Calculated properties

At the r2SCAN+rVV10 level, the reaction B-O + HBr → B-Br + H-O of one molecule with one B-O bond in borophosphosilicate glass with a 3:2:14 molar ratio of boron to phosphorus to silicon (model composition Si$_{28}$B$_{6}$P$_{4}$O$_{75}$) (one typical site, d(B–O) = 1.35 Å, ∠B–O–Si = 142°, attacked B coordination 3 O, leaving O coordination 1 B + 1 Si) (remark: the glass is a bond-switching model) shows a zero-point correction to the energy of the molecule beside the bond before it reacts (relative to the free gas and the empty glass) of 0.06 eV and a zero-point correction to the reaction energy (from the free gas and the empty glass) of 0.13 eV.
According to r2SCAN+rVV10, the reaction P=O + H2 → P(H)-OH of one molecule with one P=O bond in phosphosilicate glass (PSG) with P:Si = 1:8 (Si$_{32}$P$_{4}$O$_{74}$ model) (one typical 1.45 Å bond, attacked P center with r_P–O = 1.45/1.57/1.58/1.58 Å, O of P=O coordinated by 1 P) (remark: the glass is a bond-switching model) has a zero-point correction to the energy of the molecule beside the bond before it reacts (relative to the free gas and the empty glass) of 0.08 eV, a zero-point correction to the transition-state energy (relative to the free gas and the empty glass) of 0.14 eV and a zero-point correction to the reaction energy (from the free gas and the empty glass) of 0.32 eV.
According to r2SCAN+rVV10, the reaction Si-O + H2 → Si-H + H-O of one molecule with one Si-O bond in SiO$_{2}$ in a low-density amorphous state (scission of one 1.64 Å bond chosen for its low-energy product, with 4 O around the attacked silicon and 2 Si subtending 134° at the leaving oxygen) (remark: the glass is a bond-switching model) has a zero-point correction to the energy of the molecule beside the bond before it reacts (relative to the free gas and the empty glass) of 0.04 eV, a zero-point correction to the transition-state energy (relative to the free gas and the empty glass) of 0.12 eV and a zero-point correction to the reaction energy (from the free gas and the empty glass) of 0.25 eV.